When an isolated [0001] wire in vacuum, 1.02 nm in diameter, of trigonal Ta$_2$N in No. 164 (30 atoms per unit cell, composition Ta$_{20}$N$_{10}$, T = 300 K, transport along the wire axis) is calculated with r2SCAN meta-GGA (remark: not checked against measurements; magnetic here, unlike the bulk, perhaps spuriously; functionals differ widely on its moments), the G$_{ball}$ is 3.84 G₀, the Sharvin conductance per unit cross section G$_{Sh}$/A is 0.363 ×10¹⁵ S/m², the area-normalized ballistic conductance relative to bulk is 0.393, the σ/σ$_{bulk}$ (same constant τ) is 0.0972 and the relative contribution of the majority spin channel to the total ballistic conductance is 48 %.
When an O atom (neighbours Zn at 1.94 Å (which has 5 O), In at 1.98 Å (6 O), In at 2.03 Å (6 O); 2.8 Å from the defect) at interstitial H (charge -1; as H on metal; nearest metals Ga at 1.6 Å, Zn at 1.9 Å, Zn at 3.1 Å, In at 3.2 Å and In at 3.3 Å) in amorphous In-Ga-Zn oxide (In:Ga:Zn = 2:1:3) is calculated with LAK on r2SCAN geometries (remark: such values missed their lab check; a learned potential made the glass; usually not the lowest form at this charge; includes a lasting rearrangement of the glass), the ¹⁷O quadrupole coupling C_Q (eQV_zz/h) is 4.06 MHz and the quadrupole asymmetry parameter η is 0.31.